Calculated properties

rearranged form of bare β-Si3N4(0001), one impact of a neutral 50 eV Ar atom, incident along the normal, aimed at a point 0.1 Å from the middle of the widest gap between the top atoms, on a line that passes 0.24 Å from N 1.7 Å below the top and 1.54 Å from Si 1.9 Å below the top, slab at 0 K, at the moment of the greatest force on the projectile; r²SCAN (remark: not checked against measurements; one trajectory, not a mean); potential energy (relative to the slab at rest and the projectile far away) 12.54 eV
Si(111), with one H on each top Si atom, after 5.2 exchanges per nm² of H for Cl, one impact of a neutral 50 eV Ar atom, incident along the normal, aimed at a point 0.1 Å from the highest Si atom, on a line that passes 0.10 Å from H 1.5 Å above the top and 0.10 Å from Si at the top, slab at 0 K, at the moment of the greatest force on the projectile; r²SCAN (remark: not checked against measurements; one trajectory, not a mean); potential energy (relative to the slab at rest and the projectile far away) 12.64 eV